Computed values

## Ag2As3 (C2/m)
r2SCAN shifted to the HSE06 gap results
refractive index n (λ → ∞): 3.69
electronic contribution to the dielectric constant: 13.6
refractive index at a wavelength of 589 nm: 4.63
optical birefringence (λ → ∞): 0.288
birefringence Δn at 589 nm: 0.456
direct optical absorption onset E_onset at 1 μm⁻¹: 1.18 eV

## BaNdAgTe2Se (Cmcm, #63)
r2SCAN+rVV10 shifted to the HSE06 gap results
refractive index n (λ → ∞): 2.78
electronic contribution to the dielectric constant: 7.71
refractive index at a wavelength of 589 nm: 3.17
optical birefringence (λ → ∞): 0.081
birefringence Δn at 589 nm: 0.185
direct optical absorption onset E_onset at 1 μm⁻¹: 1.93 eV